DFT results

With PBEsol+D3(BJ), we obtain for GaAl<sub>2</sub>P<sub>3</sub> in I-4m2 (biaxially strained by +1% in the (001) plane) a strain-induced change in total energy of 1.588 meV/atom and an average in-plane stress (tensile positive) of 1.264 GPa.